First-principles data

Ni6Cu5Al (Immm, no. 71) | MACE-MPA-0 (machine-learned potential) | average volume per atom: 11 Å3/atom
PtAuBi6 (C2/m), neutral Au vacancy, 32-atom cell | v2-sregTM | average DOS within approximately ±0.4 eV of the Fermi level: 0.496 states/eV per atom
NaTl2MnCl6 (I4/m), neutral Cl vacancy (next to 1 Mn), 30-atom cell | r2SCAN+rVV10 | theoretical maximum bandgap in the neighbourhood of the Fermi energy: 1.411 eV | theoretical E_LUMO − E_HOMO: 0.000 eV
LaSc3Zn4 (P4/mmm, no. 123), neutral point defect V_Sc (site 3 of 3), simulation box of 32 atoms | r2SCAN | average DOS within approximately ±0.4 eV of the Fermi level: 0.878 states/eV per atom
MnFe2Ni2 (R-3m, no. 166) | MEAM (force field) | lowest optical phonon frequency at Γ (imaginary shown as negative): 174.7 cm-1
Ca6Sn2O (Fm-3m, no. 225) | r2SCAN | cell parameter a: 9.833 angstrom
CsGdTe4 (P4/nbm), (100) surface, 13.5 Å film | HSE06 | E_vac − E_VBM: 4.7 eV
NbNi2 (P63/mmc, no. 194), neutral point defect Nb_Ni (site 1 of 2), supercell size: 36 atoms, chemical potential limit: Ni-rich | r2SCAN | E_f: 0.8 eV
TaMo3Se8 (Imm2, no. 44), point defect Bi_Mo (site 2 of 2), 1 out of 6 | r2SCAN (remark: doubtful: it includes the strain energy of another functional's geometry) | ΔE_sub: 4.7 eV
Pt3TaTeSe7 (Pm, no. 6) | r2SCAN+D3(BJ) | mean interlayer d-spacing: 5.864 angstrom
Ni5Si (Cmmm, no. 65), neutral point defect V_Ni (site 2 of 3), simulation box of 36 atoms | PBEsol | mean outward relaxation of the nearest neighbours around the defect: -0.033 angstrom | maximum host-atom displacement: 0.102 angstrom
TiPdNiGa (F-43m), (110) surface, 8.5 Å film | r2SCAN | surface energy per unit area: 1.6 J m⁻²
Ba2LaAg5S6 (C2/m, no. 12), point defect Br_S (next to 5 Ag), 1 out of 12 | r2SCAN | ΔE_sub: 0.9 eV
Ge6Si9Sb (P1, no. 1), short dopant–dopant distance | r2SCAN+SOC (remark: doubtful: it includes the strain energy of another functional's geometry) | pair association energy (negative favors association): 0.342 eV
ScFe3 (R-3m, no. 166) | HSE06 | E_f: 0.0 eV/atom
CoPdAu2In (P3m1, no. 156), point defect Hg_In, 1 out of 6 | r2SCAN | ΔE_sub: 0.9 eV
MgPt2Ni (I4/mmm, no. 139) | PBEsol | lowest optical phonon frequency at Γ (imaginary shown as negative): 97.74 cm-1
YIrO4 (P21/c), (001) surface, 3.6 Å film | HSE06 | electron affinity χ: 4.1 eV
(001) K2NiF4-type Ca2SiO4 surface, d_slab = 11.6 Å | HSE06 | mean nearest-neighbor separation: 1.958 angstrom | film thickness (nucleus to nucleus): 9.413 angstrom | closest atom–atom distance: 1.784 angstrom
VMo4 (R-3m, no. 166) | r2SCAN | E_f: -0.1 eV/atom
CdZn3Se3Te (Imm2, no. 44) | HSE06 | average volume per atom: 26 Å3/atom
V2CdCl6 (C2/m, no. 12), point defect Nb_V, 1 out of 6 | HSE06 (remark: not the ground state; doubtful: it includes the strain energy of another functional's geometry) | ΔE_sub: 2.3 eV
MgHg2S3 (Imm2, no. 44) | rVV10 | theoretical maximum bandgap in the neighbourhood of the Fermi energy: 0.428 eV | theoretical E_LUMO − E_HOMO: 0.428 eV
(10-10) Rb2LiCrI6 surface (P-3m1, no. 164), d_slab = 13.6 Å | PBEsol | max. atomic spin moment m_s: 3.030 μB
YAl3O6 (C2/c, no. 15) | TM | theoretical smallest direct gap: 4.853 eV
L12 TiPd3 (Pm-3m), W substituting for Ti, 1 in 8 | PET-OMat-S (machine-learned potential) | ΔE_sub: 3.0 eV
LaPd4Zn8 (C2/m), Ni substituting for Zn (14-fold site), 1 in 16 | HSE12s | average DOS within approximately ±0.4 eV of the Fermi level: 0.374 states/eV per atom
(100) CuCd2InS4 surface (I-42m, no. 121), d_slab = 5.6 Å | HSE06 | theoretical band gap: 2.1 eV
TiNi4Al5 (P4/mmm, no. 123) | r2SCAN | cell parameter a: 2.847 angstrom | c: 15.53 angstrom
Ni6InSb (P4/mmm, no. 123), neutral point defect Sb_Ni (next to 8 Ni and 4 Sb), 32-atom supercell, elemental reference states | PBEsol | E_f: 2.8 eV
Na4AgCl5 (R-3m, no. 166) | BLYP | theoretical smallest direct gap: 3.309 eV
(110) Y3Au2Zn surface (P4/mmm, no. 123), d_slab = 7.5 Å | HSE06 | theoretical band gap: 0.0 eV